DFT results

1. tetragonal In2Pd2Mg (P4/mbm): DFT (r2SCAN) electrons per atom (filled shells, Pd 4d) 9.4, band centre from the Fermi level (filled shells, Pd 4d) -3.55 eV, electrons per atom (filled shells, In 5s) 1.1, band centre from the Fermi level (filled shells, In 5s) -6.41 eV, electrons per atom (filled shells, In 5p) 2.4, band centre from the Fermi level (filled shells, In 5p) -3.34 eV
2. hexagonal VLiSeS (P6_3mc): r²SCAN shifted to the HSE06 gap calculated onset above band gap 0.18 eV, onset of direct absorption at 10 per μm 1.58 eV, efficiency of an ideal solar cell 0.5 μm thick by direct absorption 26.8 %
3. trigonal Pd4Mg3Sc2 (P-3m1): DFT (r2SCAN) absorption of a small sphere in water (400 to 700 nm) 27 μm²/μm³, absorption of a small sphere in water (700 to 1350 nm) 5.6 μm²/μm³
4. tetragonal SnCa (I4/mmm): DFT (r2SCAN) electrons per atom (filled shells, Sn 5s) 1.7, band centre from the Fermi level (filled shells, Sn 5s) -7.26 eV, electrons per atom (filled shells, Sn 5p) 3.5, band centre from the Fermi level (filled shells, Sn 5p) -2.18 eV